Computed values

According to HSE, the 1s core orbital of carbon in CNTi₂ [P4/mmm, no. 123] has a binding energy from the Fermi level of 281.76 eV.

According to r²SCAN, Y₅Ge₃ (yttrium germanide) [P6₃/mcm, no. 193] has a highest phonon energy of 26 meV.

At the r²SCAN level, the Sr-Pt-In compound SrPtIn₆ [P4/mmm, no. 123] shows a phonon-limited resistivity at 300 K of 17.0 μΩ cm.

According to r²SCAN, B₃Ca₄KO₉ [Ama2, no. 40] has an electron Frohlich coupling of 3.40, an electron polaron binding of 182 meV, an electron polaron mass of 1.2 m_e and a mean longitudinal polar phonon of 51 meV.